First-principles data

compound & space group & theory & mass density [g/cm³] & ΔE vs. competing phases [meV per atom] & E_coh per atom [eV/atom] \\
\hline
PPb & R3m, rhombohedral & r2SCAN & 6.61 & 20 & 3.13 \\
Al4InSb5 & Imm2, orthorhombic & r²SCAN+rVV10 & 4.57 & 3 & 3.39 \\